Calculations on NiZn (P-6m2) with LDA yield a computed E$_g$ of 0.00 eV.

Calculations on CoNi$_2$Cu$_2$ (#160) with MACE-MPA-0 (machine-learned potential) yield a V/N of 11.3 Å3/atom.